Within HSE06, Ag1 La4 S7 (C2/m) is found to have a DOS within ~0.4 eV of EF of 0.035 states/eV per atom.